- Mo₄V₇Nb (#2): r²SCAN electrons per atom (filled shells, Nb 4d) 4.4, band centre from the Fermi level (filled shells, Nb 4d) -1.99 eV, electrons per atom (filled shells, V 3d) 3.9, band centre from the Fermi level (filled shells, V 3d) -1.42 eV, electrons per atom (filled shells, Mo 4d) 5.4, band centre from the Fermi level (filled shells, Mo 4d) -2.31 eV
- Zr3TiCu2 (P4mm): r²SCAN states at the Fermi level per eV per atom of its element (Zr 4d) 0.53, states at the Fermi level per eV per atom of its element (Ti 3d) 0.65, states at the Fermi level per eV per atom of its element (Cu 3d) 0.074
- MnHC₂O₃ (#14): r²SCAN net magnetic moment 0.00 μB per atom
- V₂Ni₃Se₈ (#55): r²SCAN distance to the next valence band 0.00 eV